formula & space group & case & functional & remark & result \\
\hline
amorphous HfO$_{2}$ with 6.7 F atoms/nm² & - & surface Hf atom (bonded to 5 O and F, and to N of the adsorbate; 3.3 Å below the adsorbate-free surface's top heavy atom) beside intact adsorbed HfCp(NMe2)3, surface coverage 0.84 nm⁻² & HSE06 ΔSCF on r2SCAN+rVV10 geometries & its lab check passed, but had no case like this; one small patch, and a learned potential made the glass; the surface is metastable, as it has a lower form; less sure for a transition metal in a compound & ΔE$_{B}$(Hf 4f7/2) relative to the substrate line 0.38 eV \\
wurtzite ZnO with Cd on 25% of the cation sites & - & (0001) film at 0% biaxial strain, one quasi-random Zn36Cd12O48 cell & r2SCAN+rVV10 & - & theoretical density 6.112 g/cc; effective polar optical phonon frequency in the plane normal to c 387 cm-1; effective frequency of polar phonons polarised along c 359 cm-1 \\
silicon dangling bond back-bonded to three oxygen atoms near the interface of SiO$_{2}$ with Si(001) & - & 3.1 Å into the amorphous SiO2 from interface 1, total charge 0, reaction: Si• + H2O → Si-OH + H & r2SCAN+rVV10 & one path at one site in one model; the bonds that change differ from those named; the released atom ends up bonded, not free; not checked against measurements & apparent activation energy relative to the separated neutral dangling bond and gas-phase H$_{2}$O -0.38 eV; final-state energy, E$_{FS}$, with the bare neutral dangling bond and H$_{2}$O in the gas phase as the energy zero -1.92 eV \\
aqueous [Y(C2H4NO2)(OH)(H2O)5]⁺ & - & dodecahedral, singlet, ligand bound by 1 amine N and 1 carboxyl O; ligand, in any protonation state: glycinate & B3LYP-D4/C-PCM with no outer waters & - & highest vibrational wavenumber in the harmonic approximation 3847 cm-1 \\
PCH$_{3}$* → CH$_{3}$* + P* step on the (101) face of Al/Cu-terminated θ-CuAl$_{2}$ & - & - & optB88-vdW//rev-vdW-DF2 & the same calculation in rev-vdW-DF2 missed its lab check & energy barrier for the surface reaction from the adsorbed initial state 1.15 eV \\
chlorine-terminated Si$_{0.5}$Ge$_{0.5}$ (100) in the 2×1 reconstruction with singly capped dimer atoms & - & one impact of a neutral 15 eV Ar atom, impinging along the normal 0.1 Å from the top atom (Cl), path 0.10 Å from Cl raised 2.0 Å above the top and 0.75 Å from Ge at the top, 0 K substrate, depth positive below the host's top atom, negative above & r2SCAN molecular dynamics & one trajectory, not a mean & potential energy change ΔV at 1.3 fs along the trajectory -0.01 eV; potential energy change ΔV at 8.9 fs along the trajectory 0.06 eV; potential energy change ΔV at 16.6 fs along the trajectory 0.97 eV; potential energy change ΔV at 25.1 fs along the trajectory 5.87 eV; potential energy change ΔV at 29.5 fs along the trajectory 8.48 eV; potential energy change ΔV at 54.4 fs along the trajectory 2.42 eV \\
NbF$_{5}$/NbSi$_{2}$(10$\bar{1}$2) (Si termination, N(CH$_{3}$)$_{2}$ precoverage 3.3 nm⁻²) & - & 1.53 nm² of surface per periodic cell & RPBE//rev-vdW-DF2 & the same calculation in rev-vdW-DF2 missed its lab check on clean surfaces; the surface itself rearranges; an adsorbed state may be short-lived; the search may have missed a lower arrangement of the layer & adsorption energy E$_{ads}$ (negative = bound) 0.86 eV \\
β-Si$_{3}$N$_{4}$ & P6$_{3}$/m, no. 176 & H in an interstitial position neighboring a vacancy on the N sublattice, N site surrounded by 3 Si atoms averaging 1.73 Å away, m$_{tot}$(q = 0) = 0 μB, m$_{tot}$(q = -1) = 1 μB, q = -1 not in its ground-state configuration & HSE06 & one charge is never the lowest (negative U) & mass-weighted atomic displacement between the relaxed 0 and -1 charge states 1.76 amu^½ Å; largest atomic displacement between the 0 and -1 charge states 0.22 Å \\
pristine Mo(110) & - & gain peak (mostly the antisymmetric C-H stretch of CH3 bonded to C) in the infrared difference spectrum (after less before, reacting groups only, field normal to the surface, 20 cm-1 line width) of the step AlMe2(OiPr) → AlMe(OiPr)* + Me*, cell covering 1.1 square nanometres & r2SCAN+rVV10 & such values missed their lab check in r2SCAN+rVV10; the product may have lower forms & harmonic vibrational wavenumber ν̃ 3083 cm-1 \\
pristine Rh(111) & - & band of the rock of CH3 bonded to three Rh (2 modes per cell) at the reacting site after the step InMe3 → InMe2* + Me*, cell covering 1.0 square nanometres & r2SCAN+rVV10 & such values missed their lab check in r2SCAN+rVV10; the product may have lower forms & position of the band's lowest-lying mode in the harmonic approximation 459 cm-1; harmonic vibrational frequency of the band's highest mode 466 cm-1 \\
amorphous ternary oxide containing indium and gallium in a mole ratio of 1 to 2 & - & In atom (bonded to 5 O; 3.85 Å from the defect) at interstitial H (charge -1; as a hydroxyl; nearest metals Ga at 2.5 Å, Ga at 2.6 Å, In at 2.7 Å, In at 3.2 Å and Ga at 3.2 Å) & r2SCAN & such values missed their lab check, which had only other elements; a learned potential made the glass; metals trap two of the electrons, and in HSE06 such forms are almost never as stable as charge +1; the sign means little, as η is near 1 & ¹¹⁵In NQCC (C_Q) -106 MHz; EFG asymmetry parameter η 0.96 \\
Mg$_{3}$CdTe$_{4}$ & P$\bar{4}$3m, no. 215 & Li atom occupying a Mg lattice site, ordered alloy, chemical potentials referenced to the elemental phases & HSE06 & not checked against measurements & formation energy for E$_{F}$ in the middle of the band gap 0.49 eV; stable charge state q at midgap E$_{F}$ -1 e; E$_{f}$(q = +1, E$_{F}$ = E$_{VBM}$) 1.03 eV; E$_{f}$(q = -1, E$_{F}$ = E$_{VBM}$) 1.86 eV \\
h-BN & P63/mmc & C on N's site next to a vacancy of B, at the measured lattice, charge -1, spin 1/2, about C1 symmetry, nucleus: B with 3 N at 1.46 to 1.59 Å, 3.06 Å from the atom with the most spin & PBEsol on HSE06 geometries & a lower, rearranged state exists & isotropic ¹¹B hyperfine coupling constant -1.54 MHz; dipolar hyperfine coupling T of ¹¹B (A∥ = a$_{iso}$ + 2T) -0.95 MHz; C$_{Q}$(¹¹B) 2.90 MHz; spin density integrated over the atom's Voronoi cell 0.021 electrons \\
amorphous form of In$_{2}$O$_{3}$ & - & O atom (bonded to 4 In; 2.94 Å from the defect) at an O vacancy (charge +2; the missing O was bonded to 3 In; nearest metals In at 2.1 Å, In at 2.2 Å, In at 2.4 Å, In at 2.8 Å and In at 3.3 Å) & HSE06 on r2SCAN geometries & such values missed their lab check; a learned potential made the glass & ¹⁷O C_Q 2.82 MHz \\
GaAl$_{7}$N$_{8}$ & Cm, no. 8 & Ar in an interstitial position, chemically ordered alloy, growth conditions giving the lowest formation energy, Δμ(Ar) = 0 eV with respect to elemental Ar & r2SCAN with HSE06 band edges & a lower state may be missing; the guest may have taken a host atom's site; an unsure finite-size correction; not checked against measurements & E$_{f}$(q = +3, E$_{F}$ = E$_{VBM}$) 6.46 eV \\
zircon-type HfSiO$_{4}$ & - & vacancy on the O sublattice neighboring a La atom occupying a Hf lattice site, net charge -1 e & r2SCAN & such values missed their lab check; the frozen core may make Si's shifts 10 to 20% too large & initial-state ΔBE(Si 2p) vs. defect-free crystal (single atom at r = 2.4 Å from defect center) -1.04 eV; initial-state ΔBE(Si 2p) vs. defect-free crystal (single atom at r = 3.0 Å from defect center) -0.46 eV \\
amorphous ternary oxide containing indium and gallium in a mole ratio of 2 to 1 & - & O atom (neighbours Ga at 1.98 Å (which has 5 O), In at 2.08 Å (5 O), In at 2.16 Å (6 O)), melt-quench model no. 4, without defects, 1 eV smearing, energy calibration from the experimental ZnO peak position & LAK with a full core hole on r2SCAN geometries & not checked against measurements; a learned potential made the glass & maximum cross-section σ$_{max}$ of the 1st of 2 O K-edge absorption peaks 0.99 Mb; oxygen K-edge photoabsorption cross section at peak 2 of 2 0.86 Mb \\
isolated ZnO(0001) slab of 6 cation planes built from the P6_3mc wurtzite phase & - & 2×2 lateral cell of 36 Å², positive face decorated with OH⁻ and negative face with H⁺, 4 per face per cell & r2SCAN+rVV10 & not checked against measurements; without spin, though a triplet is lower in r2SCAN+rVV10 & polar displacement ratio u$_{mid}$/u$_{bulk}$ (mid-film component along u$_{bulk}$) 106 %; absolute in-plane polar displacement of the cations with respect to the anions at mid-film 0.001 Å; out-of-plane cation displacement relative to the anions at the slab centre (towards the positive face) 0.660 Å \\
α-quartz SiO$_{2}$ & P3$_{2}$21, no. 154 & O self-interstitial neighboring a S atom occupying an O lattice site, charge -1, spin 1/2, about C1 symmetry, nucleus: O with 2 Si at 1.61 to 1.62 Å, 2.8 Å from the atom with the most spin & PBEsol on HSE06 geometries & this charge is never the stable one & ¹⁷O isotropic hyperfine coupling constant -5.70 MHz; axial component of the ¹⁷O hyperfine tensor, (A∥ − A$_{iso}$)/2 -2.79 MHz; ¹⁷O C$_{Q}$ -5.71 MHz; spin density integrated over the atom's Voronoi cell 0.021 electrons \\
SiH3SiH2 adsorbed on Si-terminated Mo3Si(110) precovered with 3.7 PF3 per nm² & - & 1.35 nm² cell & r2SCAN+rVV10//rev-vdW-DF2 & the same calculation in rev-vdW-DF2 missed its lab check on clean surfaces; the layer rearranges into a higher form than its reference, and a lower one may exist; an adsorbate has partly split & coverage-induced change in adsorption energy from the clean surface (positive if weaker) 0.72 eV \\
regular silicon–oxygen bond near the interface of SiO$_{2}$ on Si$_{0.75}$Ge$_{0.25}$(001) strained to silicon & - & 0.8 Å into the amorphous SiO2 from interface 1, total charge 0, reaction: Si-O + H2O → Si-OH + H-O & r2SCAN+rVV10 & one path at one site in one model; the bonds that change differ from those named; not checked against measurements & energy change from the isolated neutral site and gaseous H$_{2}$O to the initial state -0.41 eV; transition-state energy, E$_{TS}$, with the bare neutral site and H$_{2}$O in the gas phase as the energy zero 1.67 eV; energy of the reaction-path end point relative to the neutral site and H$_{2}$O at infinite separation 1.14 eV \\
interfacial Ru in the Cu(111)/Al$_{2}$O$_{3}$(0001) coincidence interface (alpha polymorph of Al$_{2}$O$_{3}$, O-terminated) & - & 1 solute per 0.72 nm², 13:4 surface unit cell match, twist angle 13.9°, Al$_{2}$O$_{3}$ strain -4.2% and -4.2% & r2SCAN & this method missed its lab check; an idealized interface, with no sites tried inside the Al2O3; the host has moments that may be an artifact; may depend strongly on the coverage; the conductor would break within itself first; the fracture surfaces are metastable; the bare oxygen-rich face may have a lower form & change in ideal work of separation per segregant atom, Rice-Wang thermodynamic model, segregant on the Cu fracture surface (negative if embrittling) 0.98 eV; areal change in interface separation energy caused by the solute, solute left on the Cu surface 0.22 J m-2 \\
parallel-aligned GaSe homobilayer with AbbA-BccB stacking order & - & compressive normal stress of 1 GPa across the layers, letters run bottom to top, capital letters denote anions & rev-vdW-DF2 & not checked against measurements; sensitive to the choice of valence shells & vertical distance between the nearest atomic planes of adjacent layers 3.041 Å \\
wurtzite AlN & - & Mg atom occupying an Al lattice site neighboring a C atom occupying a N lattice site, charge -1, spin 1/2, about C3v symmetry, nucleus: Al with 4 N at 1.88 to 1.90 Å, 4.25 Å from the atom with the most spin, mean of 6 alike & PBEsol on HSE06 geometries & the isotropic part lacks core polarization & ²⁷Al isotropic hyperfine coupling constant 1.11 MHz; ²⁷Al anisotropic hyperfine constant b (A∥ = a + 2b) 0.51 MHz \\